Computed values

1. a-InGaZnO4 surface at a coverage of 6.9 OH/nm², band of the Ga-O stretch of O bonded to Ga, In and Zn (mixed with the Zn-O stretch of O bonded to two Ga and two Zn; one mode per cell) at the reacting site after the step O-H* + ZnEt2 → O-ZnEt* + C2H6, 1.2 nm² supercell: r2SCAN+rVV10 (remark: one small patch, and a learned potential made the glass; noisy force constants; the product may have lower forms) Cartesian interatomic force constant along the bond 9.9 eV/Å²